DFT results

H diffusion along the (11-21)[1-100] symmetric tilt grain boundary in hcp Ti; DFT-PBEsol (remark: the same calculation in r2SCAN missed its lab check); E<sub>m</sub>(H_i) along [1-100] 0.30 eV; E<sub>m</sub>(H_i) along [11-2-6] 0.32 eV
atomic H adsorbed on Al-terminated Al3Ta(110) precovered with 17.2 H per nm², 1.4 nm² cell; rev-vdW-DF2 (remark: the surface itself rearranges; the search may have missed a lower arrangement of the layer; may include a further rebuilding of the surface); Bader charge on the adsorbate (net) -0.68 e; adsorbate-induced work function change 0.32 eV; top harmonic vibrational frequency of the adsorbed species 1841 1/cm
Ni2Al3 (space group P-3m1), Ar migration by the interstitial mechanism, at the highest saddle for diffusion within the (001) plane, Ar next to 8 Al and 4 Ni, host Al displaced off the lattice sites; DFT (r2SCAN); Ar Bader charge -0.38 e; Ar Bader volume 15.9 Å³
silicon (Si), In<sub>Si</sub>-Se<sub>Si</sub> pair, spin-polarized, total moment 0 μB at charge state +1 and 1 μB at charge state 0; HISS (remark: such values missed their lab check); emission linewidth at 0 K for electron capture by the +1 charge state 0.06 eV; emission FWHM at 0 K for hole capture in charge state 0 0.08 eV
the gas-phase abstraction Si(CH3)4 + Cl → Si(CH2)(CH3)3 + HCl; ωB97X-D3(BJ); entropy change from separated reactants to the transition state on the doublet potential energy surface at 298 K and 1 bar -96.1 J/(mol K); ZPE(TS) − ΣZPE(isolated reactants) for the doublet path -18.1 kJ mol⁻¹
amorphous Ga2O3, O atom (bonded to 3 Ga; 3.35 Å from the defect) at an O vacancy holding one H (charge +1; as H on metal; the missing O was bonded to 3 Ga; nearest metals Ga at 1.9 Å, Ga at 2.0 Å, Ga at 2.4 Å, Ga at 2.8 Å and Ga at 3.6 Å); LAK on r²SCAN geometries (remark: such values missed their lab check; a learned potential made the glass); electric quadrupole coupling constant C_Q of the O-17 nucleus 5.48 MHz
hydroxylated α-Al<sub>2</sub>O<sub>3</sub>(0001) (15.3 bridging OH/nm²), loss peak (mostly the antisymmetric deformation of CH3 bonded to Si) in the infrared difference spectrum (after less before, reacting groups only, field normal to the surface, 20 cm-1 line width) of the step O-SiMe3* + AlMe3 → O-AlMe2* + SiMe4 (earlier: SiMe3(NMe2) binds at O-H and loses NMe2 as HNMe2), cell area 1.4 nm²; r²SCAN+rVV10 (remark: not checked against measurements; the product may have lower forms); loss of infrared intensity per cell, expressed as that of a single line of equal height 9.1 km/mol
parallel-plate capacitor of wurtzite-type AlN(0001) with both V(111) plates grounded, 8 cation layers thick, bcc V strained to match the film, abrupt interfaces, single domain; spin-polarized r²SCAN+rVV10 on geometries relaxed without spin (remark: the same calculation in r2SCAN+rVV10 missed its lab check; an electrode reconstructed; includes any change in the interface's bonding); electron barrier with polarization pointing away from the electrode minus that with it pointing toward the electrode 0.28 eV
protolytic cleavage of a ligand from RuF5 by CH3CH(CH3)OH yielding Ru(CH3CH(CH3)O)F4 and HF in the gas phase; transition-state theory with Eckart tunneling on r²SCAN-D4//ωB97X-D3(BJ) (remark: the same calculation in ωB97M-V missed its lab check on rates; in ωB97M-V at 300 °C it's limited by collisions, so only an upper bound; overstated, as the saddle lies below the reactants); log10(k<sub>∞</sub>/cm³ molecule⁻¹ s⁻¹) at 100 °C -9.5; log10(k<sub>∞</sub>/cm³ molecule⁻¹ s⁻¹) at 200 °C -9.4; log10(k<sub>∞</sub>/cm³ molecule⁻¹ s⁻¹) at 300 °C -9.4; log10(k<sub>∞</sub>/cm³ molecule⁻¹ s⁻¹) at 400 °C -9.4
SiH<sub>3</sub>OC(CF<sub>3</sub>)(CHC(CF<sub>3</sub>)(O)) on Rh(100); optB88-vdW//rev-vdW-DF2 (remark: the same calculation in rev-vdW-DF2 missed its lab check; some starts fell apart, so it may be short-lived); adsorption energy E<sub>ads</sub> (negative = bound) -2.79 eV; E<sub>form</sub> relative to H<sub>2</sub>O, CH<sub>4</sub>, SiH<sub>4</sub>, HF and H<sub>2</sub> gases 6.43 eV
amorphous In-Ga-Zn-O (In:Ga:Zn = 2:1:3), Ga atom (bonded to 5 O; 3.63 Å from the defect) at an O vacancy holding two H (charge +2; as one H on metal and a hydroxyl; the missing O was bonded to 3 In and 1 Zn; nearest metals In at 2.1 Å, In at 2.1 Å, Zn at 2.5 Å, In at 2.6 Å and Zn at 3.2 Å); DFT (r2SCAN) (remark: not checked against measurements; a learned potential made the glass; without the cell's charged background, about 0.2 eV higher per unit of positive charge; with the core hole its sign may differ); Ga 1s XPS binding energy shift (initial-state approximation) referenced to the mean of all Ga sites in the defect-free film 0.10 eV; initial-state Ga 1s core-level binding energy shift relative to the same atom in the defect-free structure 0.21 eV
gas-phase dissociative electron attachment e⁻ + Nb(O)H(OiPr)2 → Nb(O)H(OiPr) + OiPr⁻; PBE0-D3(BJ)//ωB97X-D3(BJ) (remark: not checked against measurements); thermochemical threshold E<sub>th</sub>(0 K) 3.20 eV
MgO (space group Fm-3m), Ga on Mg's site next to Ti on Mg's site, charge 0, spin 1/2, about C2v symmetry, nucleus: O with 4 Mg at 1.90 to 2.15 Å and 1 Ti at 2.05 Å, 2.05 Å from the atom with the most spin, mean of 2 alike; DD-PBE0 on HSE06 geometries (remark: this charge is never the stable one); a<sub>iso</sub>(¹⁷O) 20.4 MHz; anisotropic part b of the ¹⁷O hyperfine interaction (A∥ = a<sub>iso</sub> + 2b) 3.13 MHz; e²qQ/h for ¹⁷O 3.07 MHz; net spin within the atom's Voronoi cell 0.005 electrons
Na at the coincidence interface of Cu(111) with Ru(0001), one solute atom per 0.72 nm², matched at 13:12 surface cells, rotated by 16.1°, Ru strained by -2.7% and -2.7%; RPBE (remark: the same calculation in r2SCAN missed its lab check; an idealized interface, with no sites tried inside the Ru; the conductor would break within itself first); Rice-Wang change in work of separation per solute atom, solute on the Ru fracture surface (negative if embrittling) -2.19 eV
rocksalt-structured ZnO with 8.33% of its cation sites taken by Li and 8.33% by Sc, stress-free, Zn<sub>40</sub>Li<sub>4</sub>Sc<sub>4</sub>O<sub>48</sub> SQS supercell, one configuration; r²SCAN+rVV10; mean atomic charge of Zn from Bader analysis 1.33 e; mean atomic charge of Sc from Bader analysis 2.06 e; mean atomic charge of Li from Bader analysis 0.90 e; mean atomic charge of O from Bader analysis -1.36 e
boron nitride (BN) (space group F-43m), Mg<sub>B</sub>-Si<sub>B</sub> pair, q = 0; DFT (r2SCAN); QTAIM charge of a single N atom 1.1 Å away from the defect centre -2.27 e; avg. Bader charge (2 N sites, 2.1 Å from defect center) -2.25 e; avg. Bader charge (2 N sites, 2.2 Å from defect center) -2.23 e; QTAIM charge of a single B atom 2.9 Å away from the defect centre 2.20 e; QTAIM charge of a single N atom 2.9 Å away from the defect centre -2.25 e; QTAIM charge of a single N atom 3.0 Å away from the defect centre -2.23 e